Computed values

With ωB97M-V//r2SCAN+rVV10, we obtain for tetrakis(dimethylamido)hafnium adsorbed on a full inhibitor layer of methanesulfonic acid (bound by MeSO3H + OH* → CH3SO3* + H2O; 3.4 per nm²), less one molecule per cell, on amorphous SiO$_{2}$ surface with an OH density of 4.1 nm⁻² (lateral cell area: 1.45 nm²) (remark: not checked against measurements; one patch of a glass that a learned potential made; the slab has a lower form) an E$_{ads}$ of the molecule (negative = bound) of -0.93 eV.